formula	system	theory	remark	result
an O vacancy in a stack of amorphous SiO2 between W(110) electrodes with 1.8 more O per nm²	5.7 Å from the electrode's outer plane at interface 1, in the amorphous SiO2, at a site bonded to 2 Si, 8.8×10¹³ per cm²	r²SCAN	one site in one model; not checked against measurements	formation energy with EF at the electrode Fermi level, relative to O2 molecules 5.39 eV; oxygen scavenging energy of this site, with the O ending as an interstitial in the electrode interior (negative = favorable) 5.80 eV; E(O moved to nearer interface) − E(O at this site) 1.15 eV
O vacancy in an Mo(110)/monoclinic HfO2(010)/Mo(110) stack with 5.6 more O per nm²	in monoclinic HfO2, 7.3 Å from the outermost electrode layer at interface 1, site with 3 Hf nearest neighbours, areal density 9.4×10¹³ cm⁻²	LAK	one site in one model; not checked against measurements	formation energy with EF at the electrode Fermi level, relative to O2 molecules 6.71 eV; oxygen scavenging energy of this site, with the O ending as an interstitial in the electrode interior (negative = favorable) 6.05 eV; E(O moved to nearer interface) − E(O at this site) 2.90 eV
interstitial nitrogen in an amorphous HfO2 stack between TaN(001) electrodes	at interface 1, 2.1 Å away from the last atomic plane of the electrode, 8.0×10¹³ cm⁻²	HSE	one site in one model; not checked against measurements	formation energy with EF at the electrode Fermi level, relative to N2 molecules -2.75 eV
N_i in an m-HfO2(010) stack between TiN(001) electrodes with 7.5 O/nm² in excess	at an areal concentration of 9.4 × 10¹³ cm⁻² in the electrode's outer atomic plane at interface 1	r²SCAN	one site in one model; not checked against measurements	formation energy with EF at the electrode Fermi level, relative to N2 molecules 0.70 eV
O vacancy (V_O) in an MIM stack of amorphous Al2O3 with Pt(111) electrodes	2.3 Å from the outermost atomic plane of the electrode at interface 1, coordinated by 2 Al and 1 Pt, 9.9×10¹³ cm⁻²	GGA-PBEsol	one site in one model; only metastable here; not checked against measurements	formation energy with EF at the electrode Fermi level, relative to O2 molecules 3.68 eV; oxygen scavenging energy of this site, with the O ending as an interstitial in the electrode interior (negative = favorable) 4.75 eV; E(O moved to nearer interface) − E(O at this site) 2.71 eV
F_O in orthorhombic Hf0.5Zr0.5O2 between TiN(111) electrodes with 5.6 extra O per nm²	host: orthorhombic Hf0.5Zr0.5O2, site coordination: 2 Hf + 1 Zr, distance from electrode surface plane: 3.8 Å at interface 1, density: 6.3×10¹³ cm⁻²	HSE	one site in one model; run without spin; not checked against measurements	E_f at the electrode's EF (F2 and O2 molecule references) 1.21 eV
O vacancy (V_O) in an MIM stack of amorphous Al2O3 with Mo(110) electrodes	in a-Al2O3, 5.7 Å from the outermost atomic plane of the electrode at interface 2, coordinated by 2 Al, 8.9×10¹³ cm⁻²	HSE	one site in one model; includes a wider rearrangement of the stack; not checked against measurements	formation energy with EF at the electrode Fermi level, relative to O2 molecules 5.58 eV; oxygen scavenging energy of this site, with the O ending as an interstitial in the electrode interior (negative = favorable) 5.18 eV; E(O moved to nearer interface) − E(O at this site) 1.86 eV
F replacing O in the TiN(001) / a-ZrO2 / TiN(001) stack	2.0 Å from the outermost atomic plane of the electrode at interface 1, coordinated by 1 Ti and 3 Zr, 8.6×10¹³ cm⁻²	LAK	one site in one model; includes another atom's leaving its site; includes a wider rearrangement of the stack; not checked against measurements	E_f at the electrode's EF (F2 and O2 molecule references) -0.62 eV
V_O in TiN(001)/a-Al2O3/TiN(001) with 5.2×10¹⁴ cm⁻² extra O	in a-Al2O3, 5.9 Å from the outermost atomic plane of the electrode at interface 2, coordinated by 3 Al, 8.6×10¹³ cm⁻²	LAK	one site in one model; includes a wider rearrangement of the stack; a lone defect's would differ; not checked against measurements	formation energy with EF at the electrode Fermi level, relative to O2 molecules 5.73 eV; oxygen scavenging energy of this site, with the O ending as an interstitial in the electrode interior (negative = favorable) 7.43 eV; ΔE_scav for O from this site into a N vacancy already present in the electrode (< 0 favourable) 0.99 eV
interstitial H in a TaC(001)/m-HfO2(001)/TaC(001) stack	3.8 Å deep in the electrode from interface 2, areal density 7.5×10¹³ cm⁻²	HSE	one site in one model; not checked against measurements	formation energy with EF at the electrode Fermi level, relative to H2 molecules 1.79 eV
N-for-O substitution in the amorphous SiO2 layer of an Pt(111)-electrode stack	1.3 Å from the outermost atomic plane of the electrode at interface 1, coordinated by 2 Pt and 1 Si, 9.9×10¹³ cm⁻²	LAK	one site in one model; run without spin; not checked against measurements	E_f at the electrode's EF (N2 and O2 molecule references) 1.99 eV
Si-for-Al substitution in the TaN(001)/a-Al2O3/TaN(001) stack (excess O: 4.8 nm⁻²)	2.9 Å from the electrode surface plane at interface 1, coordinated by 4 O, 8.0×10¹³ cm⁻²	r²SCAN	one site in one model; includes a wider rearrangement of the stack; not checked against measurements	formation energy at the electrode's Fermi level (against Si and fcc Al) 1.54 eV